{"compound": "F diffusion along the coherent interface of W(001) with TiN(001)", "system": "matched at 1:1 surface cells, rotated by 0°, TiN strained by 5.9% and 5.9%", "method": "PBEsol", "remark": "the same calculation in r2SCAN missed its lab check; an idealized interface; metastable, as the host can rebuild around the defect", "energy difference between interstitial F and the most stable state of F there [eV]": 0.00}